Computed values

We ran HSE06 on r²SCAN+rVV10 geometries on a freestanding polar orthorhombic (Pmn2_1) HfO₂ (101) slab with 2 cation layers (indexed on a 3.4 × 5.1 × 3.8 Å cell, bare, faces named by its polarization as cut) (remark: not checked against measurements; the film left that phase as it relaxed, and what it became depends on the search) and found that its slab energy in excess of the bulk crystal divided by the total area of both surfaces is 1.169 J/m^2, its total energy relative to the bulk m-phase (P21/c) is 1088.9 meV per cation and its vacuum-level shift on going from the negatively to the positively polarised face is 0.00 eV.